| formula | system | method | result |
|---|---|---|---|
| gaseous PtO(acac)2 | acac: acetylacetonate | ωB97X-D3(BJ) | dipole moment 6.17 D |
| gaseous Cr(C10H12O2)(CO)3 (C10H12O2 has SMILES CC1(c2ccccc2)OCCO1) | from the crystal with space group P-1, 2 formula units per primitive cell | rev-vdW-DF2 | dipole moment 5.03 D; lowest harmonic wavenumber 27 cm-1; mean Cr-C bond length 2.083 Å |
| gaseous IrH(SiCl3)(MeCp) | - | ωB97X-D3(BJ) | dipole moment 4.33 D |
| gaseous YCp2(SH) | name: bis(cyclopentadienyl)(sulfanyl)yttrium | ωB97M-V without VV10//ωB97X-D3(BJ) | dipole moment 3.44 D |